First-principles data

At the r²SCAN on r²SCAN+rVV10 geometries level, a Hf atom (in C6H18HfN3; bonded to 3 N, and to Ta of the surface) of the adsorbed product of the step Hf(NMe2)4 → Hf(NMe2)3* + NMe2* on pristine Ta(110) (coverage = 0.81/nm2) (remark: the product may have lower forms) shows a Bader charge of Hf (ground state) of 1.78 e, a Bader charge of Hf (with the core hole, counting its charge) of 1.29 e and an adsorbate's gain of Bader electrons with the core hole (which overstates the charge transfer) of 1.31.
At the ωB97M-V/SMD//B3LYP-D4 level, the aqueous cleavage of the Sn-O bond of Sn(CH3)(OH)2-OSn(OH)2CH3 (a cluster model of a tin-oxo resist) by water (3 further explicit waters, in pure water, hydrolysis) (remark: this method missed its lab check; the change with temperature is unreliable; the metal has fewer neighbors than in many solids, so may react far more easily than its film; the metal may hold too few waters; ωB97M-V's barriers on metals are below measured ones; forms with a further bridge, which can be much lower, were left out) shows a Gibbs energy barrier at 80 °C (largest rise from the reactants or any minimum reached first) of 20.3 kJ/mol, a log10 of the Eyring rate per bond in s⁻¹ (80 °C, in pure water) of 9.9, a Gibbs energy barrier at 160 °C (largest rise from the reactants or any minimum reached first) of 29.6 kJ/mol and a log10 of the Eyring rate per bond in s⁻¹ (160 °C, in pure water) of 9.4.
According to r²SCAN+rVV10, a supported 6-atom Ru cluster on hydroxylated m-HfO2(-111) bearing 2.3 terminal and 2.3 bridging OH groups per square nanometre (lowest-energy structure found, unreacted with the surface) (remark: this method missed its lab check; the intact adatom is only metastable; rests on an intact structure that is metastable against reacting with the surface) has a binding energy per atom against isolated adatoms (positive if bound) of 1.48 eV and an energy to detach one atom as an isolated adatom of 2.48 eV.
At the rev-vdW-DF2 level, an ordered monolayer of the alkene C12H7F17 (Si-H* + R-CH=CH2 → Si-CH2CH2R*, R = 1H,1H,2H,2H-perfluorodecyl) on H-terminated Si(110) (one H per surface Si atom) (coverage 2.39 molecules nm⁻², 1 per surface cell) shows a number of gauche bonds in the tails of 0 per cell, a mean number of bonds to the surface of 1 per molecule and a bond length from the molecule's C to the surface's Si of 1.92 Å.
At the rev-vdW-DF2 level, the band of the Si-N stretch of NH2 bonded to Si (3 modes per cell) at the reacting site before the step N-H* + Hf(OMe)4 → N-Hf(OMe)3* + MeOH on β-Si3N4(0001) with NH2 and NH coverages of 6.0 and 6.0 nm⁻² (cell area 1.5 nm²) (remark: not checked against measurements) shows an infrared intensity (per cell, field normal to the surface) of 55 km/mol.
According to TASK on r²SCAN geometries, In2O3 (Ia-3) with I on 2.08% of the O sites (9.5×10²⁰ cm⁻³) (periodic array of neutral dopants, at the undoped r2SCAN lattice, no spin-orbit coupling) (remark: the same calculation in HSE06 missed its lab check) has a rise of the absorption edge (undoped host with as many electrons in rigid bands) of 1.128 eV, an optical effective mass (undoped host with as many electrons in rigid bands) of 0.397 m_e and a unscreened plasma energy (undoped host with as many electrons in rigid bands) of 1.82 eV.
At the HSE level, Sb on Si's site in Si2N2O (Cmc21) (net spin 1 μB at charge -2 and 0 μB at charge -3, in a metastable form at charge -2) (remark: one charge is never the lowest (negative U); the same atoms are lower as another defect) shows a transition level above valence band (-2/-3) of 5.21 eV and a transition level below conduction band (-2/-3) of 1.39 eV.
According to HSE06 ΔSCF on r²SCAN geometries, the hydrogen-yttrium pair (H_i–Y_Zr) in tetragonal ZrSiO4 (#141) (charge 0, atom: Y with 8 O at 2.20 to 2.52 Å, part of the defect) (remark: such values missed their lab check, which had only other elements) has a core-level Y 3d binding-energy shift (relative to Y on Zr's site at charge -1) of 0.50 eV.
According to HSE06 + one-dimensional multiphonon theory, a substitutional phosphorus impurity at the oxygen site (PO) in β-Ga2O3 (3-coordinate O site, mean O–Ga bond length 1.87 Å, spin-only moments 1 μB (charge +2) and 0 μB (charge +1), charge +2 in a higher-lying local minimum) (remark: one charge is never the lowest (negative U); other routes probably dominate; such values missed their lab check badly, and real capture can be far faster) has a direct multiphonon capture cross-section at 300 K (electron capture at charge +2) of 1.2e-22 cm², a direct multiphonon capture cross-section at 150 K (electron capture at charge +2) of 5.9e-24 cm², a direct multiphonon capture cross-section at 450 K (electron capture at charge +2) of 2.1e-21 cm², a direct multiphonon capture coefficient at 300 K (electron capture at charge +2) of 2.7e-15 cm³/s and an activation energy of the capture cross-section near 300 K (electron capture at charge +2) of 0.17 eV.
According to DD-r²SCAN, the vacancy-arsenic pair (VC–AsC) in cubic diamond (C) (net spin moment: 2 μB for charge +1, 1 μB for charge 0) has a transition level above valence band (+1/0) of 0.70 eV and a transition level below conduction band (+1/0) of 4.88 eV.
At the PBE0-D3(BJ)/SMD//B3LYP-D4 with no outer waters level, the aqueous conversion of [Bi(C6H4O7)(H2O)3]⁻ (distorted pentagonal pyramidal, singlet, ligand bound by 1 alcohol O and 2 carboxyl O) to [Bi(C6H4O7)(H2O)2]⁻ (square pyramidal, singlet, ligand bound by 1 alcohol O and 2 carboxyl O) (balanced by liquid water; ligand, in any protonation state: citrate) (remark: not checked against measurements) shows a standard Gibbs energy change at 25 °C of -11.6 kJ/mol.
At the DD-PBE0 on HSE06 geometries level, Mn on Ga's site next to interstitial Li in wurtzite GaN (P63mc) (charge +1, spin 2, about C1 symmetry, nucleus: Ga with 4 N at 1.93 to 1.96 Å, 3.01 Å from the atom with the most spin) (remark: the isotropic part lacks core polarization) shows an isotropic ⁶⁹Ga hyperfine coupling a of 14.8 MHz and an axial ⁶⁹Ga hyperfine coupling b (A∥ = a + 2b) of 1.11 MHz.
According to optB88-vdW on rev-vdW-DF2 geometries, an ordered monolayer of the phosphonic acid C10H6F17O3P (R-PO(OH)2 → RPO3H* + ½ H2, R = 1H,1H,2H,2H-perfluorodecyl) on pristine Cu(110) (coverage 3.72 molecules nm⁻², 2 per surface cell) (remark: not checked against measurements; a thicker slab binds a little more weakly) has a reaction energy per molecule (from the uncoated surface and the gas, negative if favourable) of -3.21 eV.
At the r²SCAN+rVV10//rev-vdW-DF2 level, the reaction H2* → 2 H* on Rh(111) precovered with 1.9 hfac per nm² (1.57 nm² cell, hfac: hexafluoroacetylacetonate) (remark: the same calculation in rev-vdW-DF2 missed its lab check on clean surfaces' barriers; the slab's lower magnetic state isn't used) shows an activation barrier from the adsorbed reactant of 0.03 eV, a reverse activation barrier from the separately adsorbed products of 0.50 eV and an energy of the transition state relative to the gas-phase reactant of -0.61 eV.
According to r²SCAN+rVV10, 16.4 Br atoms nm⁻² on initially bare CoSi2(111) ending in a Si-Co-Si trilayer (1.10 nm² surface cell) (remark: a rebuilt layer, which a real surface needn't reach; r2SCAN+rVV10's magnetism here may be an artefact) has a number of broken back bonds in the cell of 18.
At the HSE06-D3(BJ)//r²SCAN+rVV10 level, the ligand transfer F* + SiCl(CH3)3 → Cl* + SiF(CH3)3, which hands Cl to a top Al atom (originally bonded to 5 F) on surface site with coordination number 5 on α-AlF3(01-12) (1.92 nm² surface cell) (remark: r2SCAN+rVV10 missed its lab check on barriers; a more strongly bound state lies off this path; the ligand ends on another atom) shows an overall barrier (largest rise from any state to a later one, desorption included) of 1.04 eV.